Formula	Space group	Case	Method	Mean atomic volume [Å3/atom]
TiSn3S8	R-3m	-	PET-OMat-S (machine-learned potential)	23.4
Mg2Co3Ni3C2	P-4m2	+3% biaxial strain in the (001) plane	LDA	10.7
HfZrN2	C2/m	R-3m order	GGA-PBEsol	11.6
AlGaHfMoO8	Cm	-1.2% biaxial strain in the (010) plane	PET-MAD-S 1.6 (machine-learned potential)	12.1
MoSSe	P-3m1	-	rVV10	19.9
MgNb2Se6	P42/mnm	-	SevenNet-0 (machine-learned potential)	25.0
Sr2PtSeO6	I4/m	-	GGA-PBE	13.0
Ag3In2Sn	P4/mmm	-	LDA	19.6